Simulation summary

monoclinic ordered BaRhSi$_{1.5}$Ge$_{1.5}$ (space group C2) (-1.5% [001] uniaxial strain) was studied in DFT-r2SCAN, where its density of states within about 0.2 eV of the Fermi level equals 0.402 states/eV per atom, its energy relative to the unstrained cell equals 1.729 meV/atom and its uniaxial stress, positive in tension equals -1.789 GPa.

Within DFT-r2SCAN, Ir5Al4Ge (space group P4/mmm) (+2% uniaxial strain along [110], other dimensions held) (remark: doubtful) is found to have a density of states within about 0.2 eV of the Fermi level of 0.309 states/eV per atom.